DFT results

LDA gives Sn2BiSb3Te8 [R3m] (remark: doubtful: it includes the strain energy of another functional's geometry) a heat of formation of -0.17 eV/atom.
r²SCAN-L predicts that C15 TiCo2 [Fd-3m] (remark: doubtful: it includes the strain energy of another functional's geometry) has a heat of formation of -0.27 eV/atom.